{"compound": "Si(100)-(2×1) surface with all dimers doubly occupied by Br (one per dimer atom)", "system": "one impact of a neutral 50 eV Ar atom, incident along the normal, aimed at a point 0.1 Å from the highest atom, which is Br, on a line that passes 0.10 Å from Br 2.1 Å above the top and 0.70 Å from Si at the top, slab at 0 K", "method": "r2SCAN molecular dynamics", "remark": "not checked against measurements; one trajectory, not a mean", "outgoing kinetic energy of the scattered argon projectile [eV]": 8.21, "fraction of incident energy retained by the reflected Ar [%]": 16.4, "angle of reflection θ_r of Ar relative to the normal [°]": 16, "scattering angle of reflected Ar relative to the incident direction [°]": 164}
{"compound": "bare (-111)-oriented monoclinic HfO₂ surface", "system": "one impact of a neutral 25 eV Ar atom, incident along the normal, on a line that passes 0.83 Å from O 1.0 Å below the top and 1.46 Å from Hf 1.5 Å below the top, slab at 0 K", "method": "r2SCAN molecular dynamics", "remark": "not checked against measurements; one trajectory, not a mean", "outgoing kinetic energy of the scattered argon projectile [eV]": 1.84, "fraction of incident energy retained by the reflected Ar [%]": 7.4, "angle of reflection θ_r of Ar relative to the normal [°]": 13, "scattering angle of reflected Ar relative to the incident direction [°]": 167}
{"compound": "(0001) plane of graphite", "system": "one impact of a neutral 48 eV Ar atom, incident along the normal, on a line that passes 0.70 Å from C at the top and 0.72 Å from C at the top, slab at 0 K", "method": "PBEsol molecular dynamics", "remark": "not checked against measurements; one trajectory, not a mean", "outgoing kinetic energy of the scattered argon projectile [eV]": 8.13, "fraction of incident energy retained by the reflected Ar [%]": 16.9}
{"compound": "uncovered W(110) substrate", "system": "one impact of a neutral 35 eV Ar atom, normal incidence, aimed 0.1 Å from the topmost W atom, impact parameters 0.10 Å to top-layer W and 1.48 Å to W lying 2.1 Å below the top, slab temperature 0 K", "method": "r2SCAN molecular dynamics", "remark": "not checked against measurements; one trajectory, not a mean", "outgoing kinetic energy of the scattered argon projectile [eV]": 17.18, "fraction of incident energy retained by the reflected Ar [%]": 49.1, "angle of reflection θ_r of Ar relative to the normal [°]": 10, "scattering angle of reflected Ar relative to the incident direction [°]": 170}
{"compound": "uncovered Cu(111) substrate", "system": "one impact of a neutral 25 eV Ar atom, incident along the normal, on a line that passes 0.71 Å from Cu at the top and 1.90 Å from Cu at the top, slab at 0 K", "method": "r2SCAN molecular dynamics", "remark": "not checked against measurements; one trajectory, not a mean", "outgoing kinetic energy of the scattered argon projectile [eV]": 5.26, "fraction of incident energy retained by the reflected Ar [%]": 21.0, "angle of reflection θ_r of Ar relative to the normal [°]": 28, "scattering angle of reflected Ar relative to the incident direction [°]": 152}